DFT results

an O dangling bond (backed by one Si) with added F near the interface of SiO2 on Si(001) (model 3) (5.4 Å into the amorphous SiO2 from interface 1) was studied in HSE06 (remark: one site in one model; shallow levels aren't counted; a lower structure may be missing; the passivant doesn't stay bonded at the defect; the defect moves or rebonds away from this site), where its thermodynamically stable charge state across the entire band gap of Si equals -1 e.
the H interstitial near the interfaces of a Hf0.5Zr0.5O2/SiO2/Si(001) gate stack (0.7 Å into the amorphous SiO2 from interface 2, the first interface of SiO2 with Hf0.5Zr0.5O2, bonded to 1 O at charge +1, bonded to 1 Si at charge -1) was studied in TASK (remark: one site in one model; shallow levels aren't counted; includes a wider rearrangement of the stack; its depth differs with its charge), where its thermodynamically stable charge state across the entire band gap of Si equals -1 e.
Within TASK, the O interstitial near the interfaces of a HfO2/SiO2/Si(001) gate stack (1.6 Å into the amorphous HfO2 from interface 2, the first interface of SiO2 with HfO2, bonded to 4 Hf at charge -2) (remark: one site in one model; shallow levels aren't counted) is found to have a thermodynamically stable charge state across the entire band gap of Si of -2 e.
Within HISS, the Cl-decorated N dangling bond at an Si–N–Si site close to the Si4O5N2-on-Si(001) interface (4.5 Å into the amorphous Si4O5N2 from interface 2) (remark: one site in one model; shallow levels aren't counted; a lower structure may be missing) is found to have a thermodynamically stable charge state across the entire band gap of Si of 0.00 e.
Within TASK, oxygen vacancy near the HfO2/Si(001) interface (1.1 Å into the amorphous HfO2 from interface 1, the upper (001) face of Si against HfO2) (remark: one site in one model; shallow levels aren't counted) is found to have a thermodynamically stable charge state across the entire band gap of Si of 0.00 e.
O interstitial near the Si(001) interface with Si2N2O (3.8 Å into the Si from interface 2, bonded to 2 Si at charge 0) was studied in TASK (remark: one site in one model; shallow levels aren't counted), where its thermodynamically stable charge state across the entire band gap of Si equals 0.00 e.
Within TASK, a V_N+OH defect near the interface of a Si3N4 layer on Si(001) (0.1 Å into the Si from interface 1) (remark: one site in one model; shallow levels aren't counted; the passivant doesn't stay bonded at the defect) is found to have a thermodynamically stable charge state across the entire band gap of Si of 0.00 e.
Within TASK, H interstitial near the Si(001) interface with Al2O3 (0.8 Å into the Si from interface 1, the upper (001) face of Si against Al2O3, bonded to 1 O at charge +1, bonded to 1 Si at charge -1) (remark: one site in one model; shallow levels aren't counted; its depth differs with its charge) is found to have a thermodynamically stable charge state across the entire band gap of Si of 1 e.